Compound & Symmetry & Method & Electronic DOS at the Fermi energy [per eV per atom] \\
\hline
YMg4Al2 & Cmmm & DFT-r2SCAN & 0.36 \\
LaYAl$_{6}$ & R3m & DFT-r2SCAN & 0.33 \\
InSbTe$_{3}$ & P2$_{1}$/m & r2SCAN+rVV10 & 0.085 \\
BaTa$_{2}$F$_{11}$ & Ibam & DFT-r2SCAN & 0.067 \\
La$_{2}$IrPdAu & P4/nmm & DFT-r2SCAN & 0.34 \\
tetragonal URu2Si2 & I4/mmm & DFT-r2SCAN & 0.49 \\
copper germanide (Cu$_{3}$Ge) & Pm$\bar{3}$m & DFT-r2SCAN & 0.30 \\
Zr$_{6}$Rh$_{5}$Au & Immm & DFT-r2SCAN & 0.91 \\
Nb$_{4}$Cr$_{2}$Ga$_{3}$C$_{3}$ & C2/c & DFT-r2SCAN & 0.31 \\
Rb$_{3}$Mn$_{2}$Cl$_{8}$ & C2/m & r2SCAN+U+rVV10 & 0.30 \\
HfIr4Zn2Sn & P4/mmm & DFT-r2SCAN & 0.25 \\
CrMnNi$_{2}$ & I4/mmm & DFT-r2SCAN & 0.71 \\
Ba$_{2}$CrTe$_{3}$ & Pnma & r2SCAN+rVV10 & 0.45 \\
TiNiAs & Pnma & DFT-r2SCAN & 0.65 \\
La3Pd2Si3 & Cmcm & DFT-r2SCAN & 0.49 \\
Hf$_{2}$V$_{3}$Ni & R$\bar{3}$m & DFT-r2SCAN & 0.89 \\
Ca$_{2}$Pt$_{2}$Si$_{3}$ & Cmcm & DFT-r2SCAN & 0.26 \\
Au$_{2}$AlSn & R$\bar{3}$m & DFT-r2SCAN & 0.32 \\
Zr6TiZn5 & Cmmm & DFT-r2SCAN & 0.59 \\
SrMgAl & Pnma & DFT-r2SCAN & 0.75 \\
Sc2PtAuGe2 & P3m1 & DFT-r2SCAN & 0.28 \\
VPd$_{15}$Sn$_{4}$ & P4/mmm & DFT-r2SCAN & 0.21 \\
CaRhZnGa2 & I-4m2 & DFT-r2SCAN & 0.50 \\
Pu$_{2}$ZnSi$_{3}$ & Fmmm & DFT-r2SCAN & 0.76 \\
YNiSn4 & Cmmm & DFT-r2SCAN & 0.37 \\
YFe$_{2}$Al$_{10}$ & Cmcm & DFT-r2SCAN & 0.28 \\
PtAu & R-3m & DFT-r2SCAN & 0.82 \\
Ba$_{9}$Sb$_{3}$N$_{2}$ & P$\bar{3}$m1 & r2SCAN+rVV10 & 0.48 \\
Zr$_{2}$W$_{4}$Zn$_{3}$C$_{3}$ & C2/c & DFT-r2SCAN & 0.38 \\
Ti2MoSn & Cmcm & DFT-r2SCAN & 0.34 \\
Hf$_{2}$Pt$_{9}$Au & P4/mmm & DFT-r2SCAN & 0.64 \\
Yb2MnS4 & Fd-3m & DFT-r2SCAN & 0.73 \\